Computed values

YPtBi [F-43m]
functional: BLYP
bulk elastic modulus: 79 GPa

AuSbPF [No. 156]
functional: PBE+D3(BJ)
V/N: 22.0 Å³/atom

ZrO2 [Pca21]
functional: HSE06@PBE
theoretical E_gap: 5.82 eV
experiment: ZrO2 (phase not stated): band gap 5.6 eV (nominal reported gap)

In4P2AsSb [P-4m2], at 6 GPa
functional: PBE+D4
remark: without LO-TO splitting
maximum zone-center phonon frequency (no LO-TO splitting): 338 cm⁻¹

C2Ge3Si7 [No. 8]
functional: GFN1-xTB (tight binding)
lowest optical phonon frequency at Γ (imaginary shown as negative): -707.4 cm⁻¹

PbGe3 [No. 156]
functional: PET-OMat-S (machine-learned potential)
lowest optical phonon frequency at Γ (imaginary shown as negative): 21.85 cm⁻¹

In2CO [P3m1]
functional: DFT-PBE
elastic stiffness coefficient c13: 66.51 GPa
elastic stiffness coefficient c33: 121.0 GPa
elastic stiffness coefficient c44: 37.88 GPa
Poisson's ratio (Voigt–Reuss–Hill average): 0.343
aggregate compressional wave velocity VP: 4.743 km/s
aggregate shear-wave velocity VS: 2.321 km/s

Sr2HfSnO6 [I4/m]
functional: DFT (r2SCAN)
electron effective mass: 0.39 m_0